## W-Ir-Rh compound W₂IrRh (Pmma), m/n superlattice, m = 2, n = 2
r²SCAN results
density of states within about 0.4 eV of the Fermi level: 0.638 states/eV per atom